First-principles data

| Compound | Case | Functional | Remark | Result |
|---|---|---|---|---|
| amorphous HfO2 with 6.7 OH per nm² | H2O adsorbed on a full inhibitor layer of iodoethane (bound by EtI → C2H5* + I*; 1.7 per nm²), 1.19 nm² cell | transition-state theory on rev-vdW-DF2//r2SCAN+rVV10 | r2SCAN+rVV10 missed its lab check on layers' densities and losses; one patch of a glass that a learned potential made | Arrhenius activation energy of molecular desorption (250 °C) 0.58 eV; log10 of the rate constant of molecular desorption in s⁻¹ (150 °C) 9.3; log10 of the rate constant of molecular desorption in s⁻¹ (250 °C) 10.6; log10 of the rate constant of molecular desorption in s⁻¹ (350 °C) 11.5; log10 of the rate constant of molecular desorption in s⁻¹ (450 °C) 12.1 |
| bare Cu(111) | bis(ethylbenzene)molybdenum adsorbed, 1.48 nm² cell | transition-state theory on r2SCAN+rVV10 | a structure isn't fully relaxed; crowded by its periodic images; the adsorbed molecule is an ion | Arrhenius activation energy of molecular desorption (250 °C) 1.53 eV; log10 of the prefactor of molecular desorption in s⁻¹ (250 °C) 17.6; log10 of the rate constant of molecular desorption in s⁻¹ (150 °C) -0.6; log10 of the rate constant of molecular desorption in s⁻¹ (250 °C) 2.9; log10 of the rate constant of molecular desorption in s⁻¹ (350 °C) 5.2; log10 of the rate constant of molecular desorption in s⁻¹ (450 °C) 6.9 |
| bare Ru(0001) surface | dimethylbis(methylcyclopentadienyl)hafnium adsorbed on a full inhibitor layer of (dimethylamino)trimethylsilane (bound by SiMe3(NMe2) → SiC5H14N* + ½ H2; 1.9 per nm²), surface cell area 1.57 nm² | transition-state theory on r2SCAN+rVV10 | not checked against measurements; with estimated vibrations | Arrhenius activation energy of molecular desorption (250 °C) 0.64 eV; log10 of the prefactor of molecular desorption in s⁻¹ (250 °C) 18.4; log10 of the rate constant of molecular desorption in s⁻¹ (150 °C) 10.8; log10 of the rate constant of molecular desorption in s⁻¹ (250 °C) 12.2 |
| bare TiN(100) | tricarbonyl(trimethylenemethane)ruthenium adsorbed on a full inhibitor layer of iodoethane (bound by EtI → C2H5* + I*; 1.7 per nm²), less one molecule per cell,, 1.78 nm² cell | transition-state theory on r2SCAN+rVV10 | not checked against measurements; a better pose may have been missed; its electronic state is in doubt; with estimated vibrations | Arrhenius activation energy of molecular desorption (250 °C) 1.17 eV; log10 of the prefactor of molecular desorption in s⁻¹ (250 °C) 19.3; log10 of the rate constant of molecular desorption in s⁻¹ (150 °C) 5.4; log10 of the rate constant of molecular desorption in s⁻¹ (250 °C) 8.1; log10 of the rate constant of molecular desorption in s⁻¹ (350 °C) 9.9 |
| bare W(110) surface | bis(acetylacetonato)dioxomolybdenum adsorbed on a full inhibitor layer of (dimethylamino)trimethylsilane (bound by SiMe3(NMe2) → SiC5H14N* + ½ H2; 2.0 per nm²), surface cell area 1.48 nm² | transition-state theory on rev-vdW-DF2//r2SCAN+rVV10 | not checked against measurements; the inhibitors move aside, over an unknown barrier; with estimated vibrations | Arrhenius activation energy of molecular desorption (250 °C) 2.23 eV; log10 of the rate constant of molecular desorption in s⁻¹ (150 °C) -3.7; log10 of the rate constant of molecular desorption in s⁻¹ (250 °C) 1.4; log10 of the rate constant of molecular desorption in s⁻¹ (350 °C) 4.8 |
| clean distorted cubic-phase TaN(100) | tricarbonyl(1,3-cyclohexadiene)ruthenium adsorbed, surface cell area 1.54 nm² | transition-state theory on rev-vdW-DF2//r2SCAN+rVV10 | not checked against measurements; a structure isn't fully relaxed; its electronic state is in doubt; the ideal slab's distortion is peculiar to this cell | Arrhenius activation energy of molecular desorption (250 °C) 2.73 eV; log10 of the rate constant of molecular desorption in s⁻¹ (150 °C) -10.6; log10 of the rate constant of molecular desorption in s⁻¹ (250 °C) -4.3; log10 of the rate constant of molecular desorption in s⁻¹ (350 °C) -0.1; log10 of the rate constant of molecular desorption in s⁻¹ (450 °C) 2.9 |
| a-Si3N4 with 4.3 NH2/nm² and 4.3 NH/nm² | triisobutylaluminium adsorbed, surface cell area 2.33 nm² | transition-state theory on HSE06-D3(BJ)//r2SCAN+rVV10 | not checked against measurements; one patch of a glass that a learned potential made; the slab has a lower form | Arrhenius activation energy of molecular desorption (250 °C) 2.05 eV; log10 of the rate constant of molecular desorption in s⁻¹ (150 °C) -4.5; log10 of the rate constant of molecular desorption in s⁻¹ (250 °C) 0.2; log10 of the rate constant of molecular desorption in s⁻¹ (350 °C) 3.4; log10 of the rate constant of molecular desorption in s⁻¹ (450 °C) 5.6 |
| α-cristobalite SiO2(101) surface with a single-silanol density of 4.9 nm⁻² | methoxo(methyl)bis(methylcyclopentadienyl)hafnium adsorbed, surface cell area 1.63 nm² | transition-state theory on HSE06-D3(BJ)//r2SCAN+rVV10 | not checked against measurements | Arrhenius activation energy of molecular desorption (250 °C) 1.12 eV; log10 of the rate constant of molecular desorption in s⁻¹ (150 °C) 6.2; log10 of the rate constant of molecular desorption in s⁻¹ (250 °C) 8.7; log10 of the rate constant of molecular desorption in s⁻¹ (350 °C) 10.5; log10 of the rate constant of molecular desorption in s⁻¹ (450 °C) 11.7 |
| bare CoSi2(111), ending in a Si-Co-Si trilayer | tetrakis(dimethylamido)hafnium adsorbed on a full inhibitor layer of butanethiol (bound by BuSH → C4H9S* + H*; 3.6 per nm²), less one molecule per cell,, 1.10 nm² cell | transition-state theory on rev-vdW-DF2//r2SCAN+rVV10 | not checked against measurements; with estimated vibrations | Arrhenius activation energy of molecular desorption (250 °C) 0.88 eV; log10 of the rate constant of molecular desorption in s⁻¹ (150 °C) 8.6; log10 of the rate constant of molecular desorption in s⁻¹ (250 °C) 10.6; log10 of the rate constant of molecular desorption in s⁻¹ (350 °C) 12.0 |
| bare NiSi(010), in the setting Pnma, whose b is the shortest axis | tricarbonyl(2,3-dimethylbutadiene)ruthenium adsorbed, 1.13 nm² cell | transition-state theory on optB88-vdW//r2SCAN+rVV10 | not checked against measurements; a lower, reacted state exists; includes a rearrangement of the surface; the slab has a lower form | Arrhenius activation energy of molecular desorption (250 °C) 1.80 eV; log10 of the rate constant of molecular desorption in s⁻¹ (150 °C) 0.3; log10 of the rate constant of molecular desorption in s⁻¹ (250 °C) 4.4; log10 of the rate constant of molecular desorption in s⁻¹ (350 °C) 7.1; log10 of the rate constant of molecular desorption in s⁻¹ (450 °C) 9.1 |
| wurtzite CoO(0001) with 5.7 bridging OH per nm² (a model of native cobalt oxide) | MoO2Cl2 adsorbed on a full inhibitor layer of butylphosphonic acid (bound by BuPO3H2 → PC4H10O3* + H*; 2.8 per nm²), less one molecule per cell,, surface cell area 1.40 nm² | transition-state theory on optB88-vdW//r2SCAN+rVV10 | not checked against measurements; this method nearly closes the oxide's gap; with estimated vibrations | Arrhenius activation energy of molecular desorption (400 °C) 2.03 eV; log10 of the rate constant of molecular desorption in s⁻¹ (250 °C) -1.8; log10 of the rate constant of molecular desorption in s⁻¹ (400 °C) 2.5; log10 of the rate constant of molecular desorption in s⁻¹ (550 °C) 5.3 |
| bare Ir(111) | MoCl5 adsorbed on a full inhibitor layer of aniline (bound by aniline → aniline*; 1.3 per nm²), less one molecule per cell,, 1.59 nm² cell | transition-state theory on rev-vdW-DF2//r2SCAN+rVV10 | not checked against measurements; with estimated vibrations | Arrhenius activation energy of molecular desorption (400 °C) 3.59 eV; log10 of the rate constant of molecular desorption in s⁻¹ (250 °C) -15.6; log10 of the rate constant of molecular desorption in s⁻¹ (400 °C) -7.8; log10 of the rate constant of molecular desorption in s⁻¹ (550 °C) -2.9 |